Computed values

We ran r²SCAN on alpha-MgH2 in P42/mnm (at 3 GPa) and found that its elastic constant C33 is 160.1 GPa, its elastic constant C44 is 44.80 GPa, its Poisson's ratio (Hill average) is 0.242, its longitudinal speed of sound in a polycrystal is 8.760 km/s, its transverse speed of sound in a polycrystal is 5.109 km/s and its elastic Debye temperature is 797.7 K. We ran LDA on orthorhombic Rb₂PdOSe in No. 44 and found that its volume is 22 Å³ per atom. We ran PET-OMAD-S (machine-learned potential) on trigonal Cu₂AgSn₂ in No. 164 and found that its shear modulus (Hill average) is 11.25 GPa, its Young's modulus (Hill average) is 32.22 GPa, its elastic constant C11 is 104.7 GPa, its elastic constant C12 is 80.60 GPa, its elastic constant C13 is 55.87 GPa and its elastic constant C33 is 115.3 GPa. We ran BLYP on rhombohedral BiAuTe₂ in No. 166 and found that its formation energy is -0.1 eV per atom. When hexagonal RbScO₂ in No. 194 (under uniaxial strain of -2% in the [11̄00] direction) is calculated with HSE, the computed smallest direct gap is 5.505 eV, the energy relative to the unstrained cell is 3.813 meV/atom and the uniaxial stress, positive in tension is -4.205 GPa. When tetragonal Y₂ZnIn in No. 139 is calculated with GGA-PBEsol, the density of states within about 0.4 eV of the Fermi level is 0.691 states/eV per atom. We ran LDA on rhombohedral Sc₂GeTe in No. 160 and found that its density of states within about 0.2 eV of the Fermi level is 0.309 states/eV per atom and its mean Fermi velocity is 4.197 10⁵ m/s. When monoclinic Rb₂Zn₂OSe₂ in No. 12 (under uniaxial strain of +2% in the [100] direction) is calculated with HSE, the computed band gap is 2.9 eV. We ran PET-OMat-S (machine-learned potential) on orthorhombic BaLi₃ in No. 47 and found that its lowest optical phonon at the zone centre (negative if imaginary) is 96.96 cm⁻¹. We ran rev-vdW-DF2 on GaAl3SeTe5 in Pm and found that its volume is 30 Å³ per atom. When monoclinic Ba₆Bi₂SbBr₃ in No. 12 is calculated with GGA-PBEsol (remark: doubtful), the mean electron effective mass is 0.37 electron masses. When tetragonal Cu₂AlGaSe₄ in No. 82 is calculated with HSE, the density is 5.080 g/cm³, the mean distance to the nearest neighbour is 2.417 Å, the lattice constant a is 5.644 Å, the lattice constant c is 11.07 Å and the mean distance from the Se site to its 4 nearest neighbours is 2.429 Å. When orthorhombic La₂CuSi in No. 25 (fixed La₂CuAl cell) is calculated with WC, the density of states within about 0.2 eV of the Fermi level is 0.775 states/eV per atom and the mean Fermi velocity is 2.357 10⁵ m/s. We ran HSE on orthorhombic RbK₃Cu₄O₄ in No. 44 and found that its density is 3.180 g/cm³, its mean distance to the nearest neighbour is 2.121 Å, its lattice constant a is 5.235 Å, its lattice constant b is 10.12 Å, its lattice constant c is 10.27 Å and its mean distance from K to its 2 nearest neighbours is 2.720 Å. We ran GGA-PBEsol on Ga5P3Sb2 in R3m (+1% biaxial strain in the (11-20) plane) and found that its volume is 24 Å³ per atom. When orthorhombic In₃P₂As in No. 31 is calculated with GFN1-xTB (tight binding), the elastic Debye temperature is 228.9 K. We ran HSE on tetragonal Ru₂CO in No. 141 and found that its volume is 10 Å³ per atom. We ran GGA-PBEsol on orthorhombic Zr₂NbCo₂ in No. 71 and found that its formation energy is -0.3 eV per atom. When monoclinic BaAg₂TiF₈ in No. 10 (+1.5% isotropic strain within the (100) plane) is calculated with B3PW91, the computed band gap is 4.1 eV. When tetragonal SrHN in No. 107 is calculated with PET-OMAD-S (machine-learned potential), the lowest optical phonon at the zone centre (negative if imaginary) is 210.7 cm⁻¹. We ran GGA-PBEsol on tetragonal CaAgInSi₂ in No. 119 and found that its volume is 20 Å³ per atom. We ran r²SCAN on monoclinic TlAlPAs in No. 8 and found that its formation energy is -0.3 eV per atom. When hexagonal LuTaN₂ in No. 194 is calculated with PET-MAD-S 1.6 (machine-learned potential), the lowest optical phonon at the zone centre (negative if imaginary) is 92.06 cm⁻¹. We ran GGA-PBEsol on tetragonal MgZn₂S₃ in No. 119 (under an applied pressure of 3 GPa) and found that its lowest optical phonon at the zone centre (negative if imaginary) is 79.28 cm⁻¹, its mean lattice thermal conductivity at 300 K is 15.30 W/(m K), its lattice thermal conductivity across the c axis at 300 K is 17.39 W/(m K) and its mean lattice thermal conductivity at 300 K with a single isotope of each element is 15.94 W/(m K).